Computed values

| Crystal | Symmetry | Theory | Result |
|---|---|---|---|
| Cs3BaTc2O8 | P-3m1 | HSE06 | max abs(m) in Tc atomic spheres 0.65 μB |
| ZnCrAsO6 | P42nm, tetragonal | HSE06 | max abs(m) in Cr atomic spheres 1.11 μB; max abs(m) in O atomic spheres 0.10 μB |
| Ag4NiTeO6 | P-1, triclinic | HSE06 | max abs(m) in Ni atomic spheres 1.70 μB |
| TlMo6O17 | P-3m1, trigonal | HSE06 | max abs(m) in Mo atomic spheres 0.28 μB; max abs(m) in O atomic spheres 0.12 μB |
| Mn3O5F | C2/m, monoclinic | HSE06 | max abs(m) in Mn atomic spheres 3.36 μB; max abs(m) in O atomic spheres 0.11 μB |
| MnIn2F8 | C2/m, monoclinic | HSE06 | max abs(m) in Mn atomic spheres 4.17 μB |
| KMn2Cl6 | C2/m | HSE06 | max abs(m) in Mn atomic spheres 4.17 μB |
| RbTl2Cu2F7 | I4/mmm, tetragonal | HSE06 | max abs(m) in Cu atomic spheres 0.83 μB |
| Fe2VCl8 | C2/m, monoclinic | HSE06 | max abs(m) in Fe atomic spheres 3.85 μB; max abs(m) in V atomic spheres 2.30 μB; max abs(m) in Cl atomic spheres 0.19 μB |
| ordered Ba0.5Ca0.5RuO4 | R-3, rhombohedral | HSE06 | max abs(m) in Ru atomic spheres 0.83 μB; max abs(m) in O atomic spheres 0.24 μB |
| Cu4MnCl6F | F-43m, cubic | HSE06 | max abs(m) in Mn atomic spheres 4.39 μB; max abs(m) in Cu atomic spheres 0.15 μB |
| CaVO3 | P-1 | HSE06 | max abs(m) in V atomic spheres 0.77 μB |
| Cs2AgRuCl6 | Fm-3m, cubic | HSE06 | max abs(m) in Ru atomic spheres 0.78 μB |
| Ba2FePdO6 | Fm-3m, cubic | HSE06 | max abs(m) in Fe atomic spheres 3.89 μB; max abs(m) in Pd atomic spheres 0.26 μB; max abs(m) in O atomic spheres 0.15 μB |
| RbCaVF6 | Imma | HSE06 | max abs(m) in V atomic spheres 1.52 μB |
| FrFe(SO4)2 | P-3, trigonal | HSE06 | max abs(m) in Fe atomic spheres 4.12 μB |